Simulation summary

HgC12F23 (space group P-1) by a fit to the RPA's screening (on r2SCAN's bands) -> inverse screening length μ 1.35 Å⁻¹
InAl3P4 (space group Pmn2_1) by a fit to the RPA's screening (on r2SCAN's bands) -> inverse screening length μ 1.21 Å⁻¹
Ba2PdH4 (space group Pnma) by a fit to the RPA's screening (on r2SCAN's bands) -> inverse screening length μ 1.22 Å⁻¹
SbPS4 (antimony thiophosphate) (space group P-1) by a fit to the RPA's screening (on r2SCAN's bands) -> inverse screening length μ 1.20 Å⁻¹
AgMg2InO4 (space group P-3m1) by a fit to the RPA's screening (on r2SCAN's bands) -> inverse screening length μ 1.34 Å⁻¹
ScInAl2O6 (space group Pmc2_1) by a fit to the RPA's screening (on r2SCAN's bands) -> inverse screening length μ 1.49 Å⁻¹
MgHfN2 (space group I4_1/amd) by a fit to the RPA's screening (on r2SCAN's bands) -> inverse screening length μ 1.45 Å⁻¹
kesterite-type Cu2ZnSiTe4 by a fit to the RPA's screening (on r2SCAN's bands) -> inverse screening length μ 1.19 Å⁻¹
La3Bi5O8I4Cl4 (space group P4mm) by a fit to the RPA's screening (on r2SCAN's bands) -> inverse screening length μ 1.27 Å⁻¹
LiNdSe2 (space group R-3m) by a fit to the RPA's screening (on r2SCAN's bands) -> inverse screening length μ 1.19 Å⁻¹
alpha-PbO2-type tin(IV) oxide by a fit to the RPA's screening (on r2SCAN's bands) -> inverse screening length μ 1.45 Å⁻¹
zinc-blende cadmium(II) selenide by a fit to the RPA's screening (on r2SCAN's bands) -> inverse screening length μ 1.16 Å⁻¹
perovskite caesium cadmium fluoride by a fit to the RPA's screening (on r2SCAN's bands) -> inverse screening length μ 1.41 Å⁻¹
AlTaN2 (space group P6_3mc) by a fit to the RPA's screening (on r2SCAN's bands) -> inverse screening length μ 1.44 Å⁻¹
In4Se3 (tetraindium triselenide) (space group Pnnm) by a fit to the RPA's screening (on r2SCAN's bands) -> inverse screening length μ 1.16 Å⁻¹
Ba4Zr3TiO12 (space group I4mm) by a fit to the RPA's screening (on r2SCAN's bands) -> inverse screening length μ 1.41 Å⁻¹
W3Cl2F14 (space group P-1) by a fit to the RPA's screening (on r2SCAN's bands) -> inverse screening length μ 1.29 Å⁻¹
Mg11InSe8S4 (space group P1) by a fit to the RPA's screening (on r2SCAN's bands) -> inverse screening length μ 1.15 Å⁻¹
RbBaZrNbO6 (space group P4/nmm) by a fit to the RPA's screening (on r2SCAN's bands) -> inverse screening length μ 1.40 Å⁻¹
Na2ScSbSe4 (space group R-3m) by a fit to the RPA's screening (on r2SCAN's bands) -> inverse screening length μ 1.17 Å⁻¹
Cs4MgS3 (space group P-1) by a fit to the RPA's screening (on r2SCAN's bands) -> inverse screening length μ 1.18 Å⁻¹
Cd8Be3O11 (space group Cc) by a fit to the RPA's screening (on r2SCAN's bands) -> inverse screening length μ 1.34 Å⁻¹
Ba2TiO4 (space group P21/c) by a fit to the RPA's screening (on r2SCAN's bands) -> inverse screening length μ 1.35 Å⁻¹
Na2TiS3 (space group C2/m) by a fit to the RPA's screening (on r2SCAN's bands) -> inverse screening length μ 1.22 Å⁻¹
Sc2TeSe2 (space group Fddd) by a fit to the RPA's screening (on r2SCAN's bands) -> inverse screening length μ 1.22 Å⁻¹
BeAl2Si2O8 (space group I4_1/acd) by a fit to the RPA's screening (on r2SCAN's bands) -> inverse screening length μ 1.50 Å⁻¹
delafossite copper(I) gallium oxide (space group R-3m) by a fit to the RPA's screening (on r2SCAN's bands) -> inverse screening length μ 1.41 Å⁻¹
ZnBeS2 (space group Pmc21) by a fit to the RPA's screening (on r2SCAN's bands) -> inverse screening length μ 1.31 Å⁻¹
Dy2Hf2O7 (space group Fd-3m) by a fit to the RPA's screening (on r2SCAN's bands) -> inverse screening length μ 1.43 Å⁻¹
MgPdTeO6 (space group Pnc2) by a fit to the RPA's screening (on r2SCAN's bands) -> inverse screening length μ 1.39 Å⁻¹
Sn3O4F4 (space group P2_1/c) by a fit to the RPA's screening (on r2SCAN's bands) -> inverse screening length μ 1.41 Å⁻¹
LiGaO2 (space group I41/amd) by a fit to the RPA's screening (on r2SCAN's bands) -> inverse screening length μ 1.47 Å⁻¹